With r2SCAN ΔSCF, we obtain for an O atom (neighbours Ga at 1.77 Å (which has 4 O), Zn at 1.97 Å (3 O), Zn at 2.01 Å (5 O); 2.84 Å from the defect) at interstitial H (charge -1; as H on metal; nearest metals Zn at 1.7 Å, Zn at 1.7 Å, Zn at 3.2 Å, Ga at 3.3 Å and Ga at 3.3 Å) in amorphous GaZnO_x (Ga/Zn = 1/1) (remark: not checked against measurements; a learned potential made the glass; usually not the lowest form at this charge; without the cell's charged background, about 0.2 eV higher per unit of positive charge) a XPS chemical shift ΔE_b of the O 1s level relative to its mean in the defect-free film of -1.37 eV.
Calculations on substitutional manganese on the silicon site in 3C-silicon carbide [F4̄3m, #216] (3C polytype, charge +1, spin 1, about Td symmetry, nucleus: Si with 4 C at 1.88 to 1.89 Å, 5.34 Å from the atom with the most spin, mean of 12 alike) with HSE06 (remark: may be spin-contaminated) yield a net spin within the atom's Voronoi cell of 0.001 electrons.
Calculations on Rh on Mg's site in MgO [Fm-3m] (charge -1, spin 1, about Oh symmetry) with DD-PBE0 on HSE06 geometries yield a total spin-up minus spin-down population of the Mg atoms of 0.00 electrons, a total spin-up minus spin-down population of the O atoms of 0.34 electrons and a total spin-up minus spin-down population of the Rh atoms of 1.67 electrons.
With HSE06, we obtain for an O vacancy (charge +1; the missing O was bonded to 3 In; nearest metals In at 1.7 Å, In at 2.1 Å, In at 2.7 Å, In at 3.0 Å and In at 3.5 Å) in amorphous In-Ga-Zn-O (In:Ga:Zn = 10:1:1) (remark: not checked against measurements; a learned potential made the glass; the structure isn't a minimum in HSE06) an E(q) − [E(q+1) + E(q−1)]/2 (positive means charge state q is never stable) of 1.37 eV.
Calculations on a Ga atom (bonded to 4 O; 2.57 Å from the defect) at an O vacancy (charge +2; the missing O was bonded to 3 In and 1 Ga; nearest metals In at 2.4 Å, In at 2.5 Å, Ga at 2.6 Å, In at 2.8 Å and Zn at 3.4 Å) in amorphous In-Ga-Zn-O (In:Ga:Zn = 5:1:6) with LAK on r2SCAN geometries (remark: such values missed their lab check; a learned potential made the glass; the sign means little, as η is near 1) yield a ⁷¹Ga quadrupolar coupling constant C_Q of -24.3 MHz.
With r2SCAN+rVV10, we obtain for a single Mn adatom on bare TiC(100) (remark: this method missed its lab check on barriers; functionals disagree on its spin) a lowest hopping diffusion barrier of 0.271 eV.
Calculations on Au at the Σ13 (510)[001] symmetric tilt grain boundary in bcc Mo (one solute per 0.76 nm² of boundary area) with RPBE (remark: the same calculation in r2SCAN missed its lab check) yield a segregation energy at the most stable site, relative to a substitutional site in bulk Mo (negative = favorable segregation) of -1.29 eV.
With PBEsol on HSE06 geometries, we obtain for the complex formed by substitutional carbon on the nitrogen site and an oxygen-on-nitrogen antisite in sinoite (disilicon dinitride oxide) (charge +1, spin 1/2, about C1 symmetry, nucleus: C with 3 Si at 1.79 to 1.82 Å, part of the defect and with the most spin) a ¹³C Fermi contact term a of 48.9 MHz, a b(¹³C) (where A∥ = a + 2b) of 61.5 MHz and a net spin within the atom's Voronoi cell of 0.727 electrons.
With r2SCAN+rVV10, we obtain for the reaction HF(g) → HF(surface, split or whole) on GaN(0001), with NH2 on three in four of the top Ga atoms and NH3 on the rest, after adsorbing 1.0 HF per nm² (1.05 nm² cell) (remark: not checked against measurements; the polar slab has an unscreened field) a mean energy change of the reaction on going from zero to this coverage of -1.64 eV.
Calculations on ruthenium (101̄0) surface, bare before adsorption, with 17.4 × 10¹⁴ Br atoms/cm² adsorbed (A = 0.92 nm² per surface cell) with rev-vdW-DF2//r2SCAN+rVV10 (remark: a lower structure may exist; a rebuilt layer, which a real surface needn't reach; its electronic state is in doubt; r2SCAN+rVV10 missed its lab check on level shifts; r2SCAN+rVV10's magnetism here may be an artefact) yield a surface work function of 6.30 eV and a change in surface work function compared with the surface before modification of 1.29 eV.
With RPBE//r2SCAN+rVV10, we obtain for the reaction N(surface) + H2O(g) + 1/2 H2(g) → O(surface) + NH3(g) on initially bare NbN(100), after replacing 7.7 N per nm² by O (0.78 nm² cell) (remark: not checked against measurements; a rebuilt layer, which a real surface needn't reach) a mean energy change of the reaction on going from zero to this coverage of -0.53 eV and an average ΔE of reaction over the coverage range from 5.2 per nm² to the present coverage of -0.54 eV.
With PW6B95-D3(BJ)//ωB97X-D3(BJ), we obtain for the exchange reaction Al(CH₃)₂Cl(g) + SiH(CH₃)₃(g) → AlH(CH₃)₂(g) + SiCl(CH₃)₃(g) (remark: not checked against measurements; the saddle lies below the separated products) an enthalpy of the singlet transition state relative to the separated reactants at 298 K of 58.6 kJ mol⁻¹.
With PBEsol, we obtain for the band of the wag of CH2 bonded to two C (mixed with the C-C stretch of CH2 bonded to two C; C-C stretch of CH bonded to two C and Ir; the lower in wavenumber of 2 such; one mode per cell) at the reacting site after the step O-H* + Ir(MeCp)(chd) → O-Ir(chd)* + MeCpH (chd = 1,3-cyclohexadiene) on OH-terminated α-cristobalite SiO₂(101) with 4.9 single Si-OH groups per nm² (A_cell = 1.6 nm²) (remark: not checked against measurements; the product may have lower forms; rough, from few k-points) an I_IR per cell (in-plane, x + y) of 1.7 km/mol.
With PBEsol on HSE06 geometries, we obtain for the complex formed by substitutional sulfur on the oxygen site and substitutional scandium on the hafnium site in monoclinic hafnium oxide (q = 0, S = 1/2, 3-fold coordinated O site with a mean Hf–O distance of 2.08 Å, approximate C1 symmetry) (remark: this charge is never the stable one) a total spin-up minus spin-down population of the Hf atoms of 0.03 electrons, a total spin-up minus spin-down population of the O atoms of 0.46 electrons, a total spin-up minus spin-down population of the S atoms of 0.49 electrons and a total spin-up minus spin-down population of the Sc atoms of 0.02 electrons.
With r2SCAN+rVV10, we obtain for an SnS-type monolayer of Sn2STe (Sn and S above, Sn and Te below) (uniform polarization reversal at fixed lattice, s is the path length over all atoms) (remark: not checked against measurements; the gap closes away from the polar form, so it's sensitive to the k-mesh) an energy at s = 0.16 Å relative to the initial state of 20.2 meV per 4-atom cell, an energy at s = 0.3 Å relative to the initial state of 72.1 meV per 4-atom cell, an energy at s = 0.44 Å relative to the initial state of 128.2 meV per 4-atom cell, an energy at s = 0.59 Å relative to the initial state of 169.9 meV per 4-atom cell and an energy at s = 0.75 Å relative to the initial state of 183.8 meV per 4-atom cell.
Calculations on a 6-atom Re cluster on monolayer WS2 (lowest form found, unreacted with the surface) with r2SCAN+rVV10 (remark: this method missed its lab check; the intact adatom is only metastable) yield an average adatom–adatom binding energy per atom of the cluster, isolated-adatom reference (positive = attractive) of 3.51 eV and a binding energy of one atom to the rest of the adsorbed cluster, relative to an isolated adatom (positive if bound) of 5.06 eV.
Calculations on substitutional silver on the silicon site in zincblende SiGe [F4̄3m, #216] (an ordered alloy, charge -1, spin 1, about C3v symmetry, nucleus: Ge with 3 Si at 2.36 to 2.37 Å and 1 Ag at 2.44 Å, 2.44 Å from the atom with the most spin) with PBEsol on HSE06 geometries (remark: the ground state is unsure) yield a net spin within the atom's Voronoi cell of 0.018 electrons.
Calculations on NiCp(NO) adsorbed on Ni-terminated δ-Ni2Si(100) (axes b < a < c) precovered with 22.9 Ni per nm² (lateral cell area: 1.05 nm²) with rev-vdW-DF2 yield an adsorbate N–O bond length of 1.22 angstrom.
Calculations on an unsupported Ø 1.21 nm nanowire with [110] axial orientation, made of AlOs [Pm3̄m, #221] (36 atoms per unit cell, composition Al₁₈Os₁₈) with r2SCAN (remark: this method missed its lab check on elements' work functions; magnetic here, unlike the bulk, perhaps spuriously) yield a WF of 4.53 eV.
With r2SCAN, we obtain for an O atom (bonded to 3 Ga and 1 Zn; to 2 Ga and 1 Zn without the defect; 3.62 Å from the defect) at interstitial H (charge -1; as a hydroxyl; nearest metals Ga at 2.5 Å, Zn at 2.5 Å, Ga at 2.5 Å, Ga at 2.7 Å and Ga at 2.8 Å) in amorphous GaZnO_x (Ga/Zn = 2/1) (remark: not checked against measurements; a learned potential made the glass; metals trap two of the electrons; without the cell's charged background, about 0.2 eV higher per unit of positive charge; with the core hole its sign may differ) a ΔE_B(O 1s, initial state) with respect to the pristine-film O average of 0.34 eV and an O 1s BE shift (initial state only, same atom, defective minus pristine) of 0.18 eV.
With harmonic transition-state theory on r2SCAN+rVV10//rev-vdW-DF2, we obtain for the reaction SiH(CH3)3* → SiH(CH3)2* + CH3* on Ir(111) precovered with 11.6 F per nm² (1.03 nm² cell) (remark: the same calculation in rev-vdW-DF2 missed its lab check on clean surfaces' barriers; any barrier to entering the layer is left out; only an estimate, as no saddle converged; may be too fast, as any rise to the separated fragments isn't counted) a log10 of the reactive sticking probability at 300 °C, assuming no blocking by the layer of 0.0.
With optB88-vdW//rev-vdW-DF2, we obtain for the reaction CH3CH* → CH2CH* + H* on Al/Cu-terminated θ-CuAl2(101) (remark: the same calculation in rev-vdW-DF2 missed its lab check) an activation energy (E_a) relative to the adsorbed reactant state of 1.12 eV.
Calculations on substitutional lanthanum on the titanium site in rhombohedral barium titanate with r2SCAN with HSE06 band edges (remark: less sure for a partly filled d or f shell; the host's gap is unsure; this method missed its lab check) yield an E(-/+) - E_VBM of 0.77 eV and an E_CBM - E(-/+) of 3.19 eV.
Calculations on a vacancy of O next to a vacancy of O in θ-Al2O3 [C2/m] (charge +1, spin 1/2, on the O site with 3 Al at a mean 1.83 Å and the O site with 3 Al at a mean 1.79 Å, about C1 symmetry, nucleus: Al with 5 O at 1.83 to 1.96 Å, 3.23 Å from the atom with the most spin) with HSE06 (remark: this charge is never the stable one) yield an e²qQ/h of ²⁷Al of 7.47 MHz, an EFG asymmetry (V_xx − V_yy)/V_zz of 0.47, a net spin within the atom's Voronoi cell of 0.054 electrons, a spin-up minus spin-down s occupation in the atom's PAW sphere of 0.004 electrons, a p-orbital spin population in the atom's PAW sphere of 0.007 electrons and an integrated d spin density inside the atomic PAW sphere of 0.003 electrons.